We ran r2SCAN+rVV10 on KMnCrTe2 (#119) and found that its total magnetic moment per atom is 0.00 μB/atom.